Calculated properties

* Ta3Mo3S5NSe6, sheet, far pair: SevenNet-l3i5 (machine-learned potential) interaction energy of the pair (negative for attraction) 0.073 eV
* Mg2Ga10B3N3P12 [Cm, monoclinic], distant pair: HSE06 (remark: doubtful: it includes the strain energy of another functional's geometry) interaction energy of the pair (negative for attraction) 1.681 eV
* Rb5SrK2Zn4Ge4 [P1, triclinic], closely spaced impurity pair: PBEsol (remark: doubtful: the reference from which the result counts may be unsound) interaction energy of the pair (negative for attraction) -0.122 eV
* SnPt7Al4 [Cm, monoclinic], middle one of the dopant pairs: HISS (remark: doubtful: it includes the strain energy of another functional's geometry) interaction energy of the pair (negative for attraction) 0.479 eV
* Pd8ON15 [R-3, rhombohedral], closely spaced impurity pair: LDA (remark: doubtful: it includes the strain energy of another functional's geometry) interaction energy of the pair (negative for attraction) 0.455 eV
* W3As5Br [C2/m], close pair: MACE-MPA-0 (machine-learned potential) interaction energy of the pair (negative for attraction) -0.322 eV
* Cd9SnSe8 [R3m, rhombohedral], distant pair: CHGNet 0.3.0 (machine-learned potential) interaction energy of the pair (negative for attraction) 0.014 eV
* Zr2Sc16As6P9S3 [P1, triclinic], distant pair: r²SCAN+SOC (remark: doubtful: it includes the strain energy of another functional's geometry) interaction energy of the pair (negative for attraction) -0.112 eV